DFT results

YIrAsO (No. 129), neutral N_{i} defect, 32-atom cell, chemical potentials of the pure elements | DFT-r2SCAN | defect formation energy: 1.49 eV